Calculated properties

At the harmonic transition-state theory on rev-vdW-DF2 level, the transfer of one hydrogen atom from CH₃CH(CH₃)OH* to the surface, leaving CH₃C(CH₃)OH*, on Ru(0001) initially covered with 1.9 EtCp groups/nm² (supercell area of 1.59 nm²) (remark: this method missed its lab check on clean surfaces' barriers; may be too fast, as any rise to the separated fragments isn't counted) shows a log10 of the forward rate constant in s⁻¹ (200 °C) of 2.4, a log10 of the forward rate constant in s⁻¹ (300 °C) of 4.1 and a log10 of the forward rate constant in s⁻¹ (400 °C) of 5.3.